Computed values

| formula | space group | functional | result |
|---|---|---|---|
| triclinic Rb$_2$Ni(H$_2$P$_2$O$_7$)$_2$·2H$_2$O | P$\bar{1}$ | r2SCAN+U | mean Bader effective charge Q$_B$ of Rb 0.91 e; mean Bader effective charge Q$_B$ of Ni 1.45 e; mean Bader effective charge Q$_B$ of H 0.66 e; mean Bader effective charge Q$_B$ of P 3.87 e; mean Bader effective charge Q$_B$ of O -1.50 e |
| Cs4NaHg3F12 | Im-3m | r²SCAN | total spin mag. moment incl. SO coupling 0.93 μB per formula unit |
| hexagonal RbMgBr$_3$ | P6$_3$/mmc | r2SCAN+rVV10 shifted to the HSE06 gap | direct absorption onset at α = 1 μm⁻¹ 5.57 eV; calculated optical absorption onset relative to E$_g$ 0.34 eV; direct absorption onset at α = 10 μm⁻¹ 6.35 eV; direct absorption coefficient at 589 nm 0.00 per μm; η$_{max}$ of an ideal 0.5 μm thick solar cell (direct transitions only) 0.0 % |
| monoclinic Ag$_3$GaBr$_2$F$_6$ | C2/m | r²SCAN | ħω_p 1.04 eV; rms electron group velocity at E$_F$ 1.58 ×10⁵ m/s; λ × ρ$_0$ 77.7 ×10⁻¹⁶ Ω m²; lowest free-carrier plasma energy 0.38 eV; largest principal plasma frequency 1.41 eV; ρλ product along the best axis 44.1 ×10⁻¹⁶ Ω m² |
| tetragonal PdGaRhO$_6$ | P4$_2$nm | r²SCAN | stiffness matrix element C$_{11}$ 267 GPa; stiffness matrix element C$_{12}$ 218 GPa; stiffness matrix element C$_{13}$ 161 GPa; stiffness matrix element C$_{33}$ 490 GPa; stiffness matrix element C$_{44}$ 109 GPa; stiffness matrix element C$_{66}$ 201 GPa |
| tetragonal MnGeOS | P4/nmm | r²SCAN | d ln M/d ln V 0.18; bulk modulus under hydrostatic loading 55.0 GPa |
| monoclinic Li$_4$RhOsO$_6$ | C2 | r²SCAN | effective mass of electrons 3.50 m₀ |
| orthorhombic Nb$_2$V$_2$CoNi | Amm2 | r²SCAN | EFG tensor eigenvalue V$_{zz}$ for Co 1.21 ×10²¹ V/m²; (V$_{xx}$ − V$_{yy}$)/V$_{zz}$ at the Co site 0.74; absolute value of the nuclear quadrupole coupling constant of cobalt 12.3 MHz; highest nuclear quadrupole resonance frequency of cobalt 2.47 MHz; EFG tensor eigenvalue V$_{zz}$ for Ni 2.99 ×10²¹ V/m²; (V$_{xx}$ − V$_{yy}$)/V$_{zz}$ at the Ni site 0.99 |